First-principles data

According to r²SCAN, an O atom (bonded to 3 In; 3.07 Å from the defect) at an O vacancy holding two H (charge 0; as two H on metals; the missing O was bonded to 2 Ga and 1 Zn; nearest metals Ga at 1.7 Å, Ga at 1.9 Å, Zn at 3.4 Å, In at 3.9 Å and Ga at 4.1 Å) in InGaZnO$_{4}$ (amorphous, low density, 5.24 g/cm³) (remark: such values missed their lab check; a learned potential made the glass) has a ¹⁷O QCC (C_Q) of 4.35 MHz and an electric-field-gradient (EFG) asymmetry η of 0.25.
At the HSE06 on r²SCAN geometries level, an O atom (bonded to 1 In and 3 Zn at 1.96 to 2.12 Å) in non-crystalline In-Zn oxide of metal composition In:Zn = 1:1 (quenched sample no. 1, free of defects) (remark: such values missed their lab check; a learned potential made the glass; the sign means little, as η is near 1) shows a ¹⁷O QCC (C_Q) of 2.58 MHz.